| Compound | Case | Theory | Remark | Ga 1s XPS binding energy shift (initial-state approximation) referenced to the mean of all Ga sites in the defect-free film [eV] | Initial-state ΔBE(Ga 1s) vs. the same atom without the defect [eV] |
|---|---|---|---|---|---|
| amorphous In-Ga mixed oxide with a molar In-to-Ga ratio of 1:1 | Ga atom (bonded to 4 O; 3.91 Å from the defect) at interstitial H (charge -1; as a hydroxyl; nearest metals Ga at 2.4 Å, In at 2.5 Å, In at 2.6 Å, Ga at 2.6 Å and Ga at 2.8 Å) | DFT (r2SCAN) | not checked against measurements; a learned potential made the glass; it may ionize in a larger cell; metals trap two of the electrons, and in HSE06 such forms are almost never as stable as charge +1; includes a lasting rearrangement of the glass; without the cell's charged background, about 0.2 eV higher per unit of positive charge; with the core hole its sign may differ | -0.15 | -0.03 |
| a-InGaZnO (In:Ga:Zn = 1:4:1) | Ga atom (bonded to 4 O; 3.74 Å from the defect) at an O vacancy (charge 0; the missing O was bonded to 1 In, 1 Ga and 1 Zn; nearest metals Ga at 1.5 Å, In at 1.6 Å, Zn at 2.2 Å, Ga at 3.3 Å and Ga at 3.6 Å) | DFT (r2SCAN) | not checked against measurements; a learned potential made the glass; with the core hole its sign may differ | 0.19 | 0.21 |
| amorphous Ga-Zn mixed oxide with a molar Ga-to-Zn ratio of 5:1 | Ga atom (bonded to 5 O; 2.77 Å from the defect) at interstitial H (charge -1; as H on metal; nearest metals Ga at 1.6 Å, Ga at 1.7 Å, Ga at 2.8 Å, Ga at 3.0 Å and Ga at 3.1 Å) | DFT (r2SCAN) | not checked against measurements; a learned potential made the glass; usually not the lowest form at this charge; without the cell's charged background, about 0.2 eV higher per unit of positive charge; with the core hole its sign may differ | -0.37 | -0.21 |
| a-InGaZnO (In:Ga:Zn = 2:1:3) | Ga atom (bonded to 4 O; 2.44 Å from the defect) at interstitial H (charge +1; as a hydroxyl; nearest metals Zn at 2.4 Å, Ga at 2.4 Å, In at 2.4 Å, Zn at 2.6 Å and In at 2.7 Å) | DFT (r2SCAN) | not checked against measurements; a learned potential made the glass; includes a lasting rearrangement of the glass; without the cell's charged background, about 0.2 eV higher per unit of positive charge; with the core hole its sign may differ | -0.26 | -0.06 |
| amorphous In-Ga oxide (In:Ga = 1:2) | Ga atom (bonded to 4 O; 2.73 Å from the defect) at interstitial H (charge -1; as a hydroxyl; nearest metals Ga at 2.4 Å, Ga at 2.6 Å, In at 2.6 Å, Ga at 2.7 Å and In at 3.0 Å) | DFT (r2SCAN) | not checked against measurements; a learned potential made the glass; metals trap two of the electrons, and in HSE06 such forms are almost never as stable as charge +1; without the cell's charged background, about 0.2 eV higher per unit of positive charge; with the core hole its sign may differ | 0.03 | -0.14 |
| amorphous Ga2O3 | Ga atom (bonded to 4 O; to 5 O without the defect; 2.55 Å from the defect) at an O vacancy holding one H (charge -1; as H on metal; the missing O was bonded to 3 Ga; nearest metals Ga at 1.9 Å, Ga at 1.9 Å, Ga at 2.0 Å, Ga at 2.6 Å and Ga at 3.2 Å) | DFT (r2SCAN) | not checked against measurements; a learned potential made the glass; metals trap two of the electrons; without the cell's charged background, about 0.2 eV higher per unit of positive charge; with the core hole its sign may differ | 0.33 | -0.10 |
| a-InGaZnO₄ at a low density of 5.24 g/cm³ | Ga atom (with a share of the trapped electrons; neighbours O at 1.90, 1.91 and 1.96 Å; nearest metal Zn at 2.47 Å; 1.47 Å from the defect) at an O vacancy holding one H (charge -1; as H on metal; the missing O was bonded to 1 In, 1 Ga and 1 Zn; nearest metals Ga at 1.5 Å, Zn at 1.7 Å, In at 2.3 Å, Zn at 3.0 Å and Zn at 3.3 Å) | DFT (r2SCAN) | not checked against measurements; a learned potential made the glass; it may ionize in a larger cell; metals trap two of the electrons, and in HSE06 such forms are almost never as stable as charge +1; without the cell's charged background, about 0.2 eV higher per unit of positive charge; with the core hole its sign may differ | -0.08 | -0.17 |
| amorphous In-Ga mixed oxide with a molar In-to-Ga ratio of 1:5 | Ga atom (bonded to 4 O; 3.76 Å from the defect) at an O vacancy holding one H (charge +1; as H on metal; the missing O was bonded to 1 In and 2 Ga; nearest metals Ga at 1.7 Å, Ga at 1.8 Å, In at 2.6 Å, Ga at 3.3 Å and In at 3.7 Å) | DFT (r2SCAN) | not checked against measurements; a learned potential made the glass; without the cell's charged background, about 0.2 eV higher per unit of positive charge; with the core hole its sign may differ | 0.13 | 0.06 |
| amorphous In-Ga-Zn oxide (In:Ga:Zn = 2:3:1) | Ga atom (bonded to 4 O; 2.40 Å from the defect) at an O vacancy (charge +2; the missing O was bonded to 1 In, 2 Ga and 1 Zn; nearest metals In at 2.0 Å, Ga at 2.0 Å, Zn at 2.2 Å, Ga at 2.4 Å and Ga at 3.4 Å) | DFT (r2SCAN) | not checked against measurements; a learned potential made the glass; includes a lasting rearrangement of the glass; without the cell's charged background, about 0.2 eV higher per unit of positive charge; with the core hole its sign may differ | -0.17 | 0.03 |
| amorphous Ga-Zn mixed oxide with a molar Ga-to-Zn ratio of 1:1 | Ga atom (bonded to 4 O; 3.91 Å from the defect) at interstitial H (charge -1; as H on metal; nearest metals Zn at 1.6 Å, Ga at 2.1 Å, Ga at 2.4 Å, Zn at 3.0 Å and Zn at 3.1 Å) | DFT (r2SCAN) | not checked against measurements; a learned potential made the glass; usually not the lowest form at this charge; without the cell's charged background, about 0.2 eV higher per unit of positive charge; with the core hole its sign may differ | -0.16 | -0.01 |
| amorphous Ga-Zn mixed oxide with a molar Ga-to-Zn ratio of 2:1 | Ga atom (bonded to 4 O; 3.07 Å from the defect) (the lower in shift of 2 such) at an O vacancy (charge +2; the missing O was bonded to 2 Ga and 1 Zn; nearest metals Ga at 1.8 Å, Zn at 2.3 Å, Ga at 2.4 Å, Ga at 3.1 Å and Ga at 3.1 Å) | DFT (r2SCAN) | not checked against measurements; a learned potential made the glass; without the cell's charged background, about 0.2 eV higher per unit of positive charge; with the core hole its sign may differ | 0.23 | -0.03 |
| amorphous In-Ga-Zn oxide (In:Ga:Zn = 1:1:2) | Ga atom (bonded to 4 O; 3.43 Å from the defect) at an O vacancy holding two H (charge 0; as two H on metals; the missing O was bonded to 1 Ga and 2 Zn; nearest metals Ga at 1.9 Å, Zn at 1.9 Å, Zn at 2.1 Å, Zn at 3.1 Å and Ga at 3.3 Å) | DFT (r2SCAN) | not checked against measurements; a learned potential made the glass; with the core hole its sign may differ | 0.02 | -0.07 |